{"formula": "Ru2CoNiSi4", "sg": "Cmmm", "xc": "SevenNet-0 (machine-learned potential)", "G_Hill [GPa]": 30.80, "VRH Young's modulus [GPa]": 87.40, "polycrystalline Poisson's ratio ν (Hill average)": 0.419, "polycrystalline P-wave velocity [km s⁻¹]": 5.439, "transverse wave speed c_T in a polycrystalline solid [km s⁻¹]": 2.033, "Θ_D (elastic) [K]": 299.7}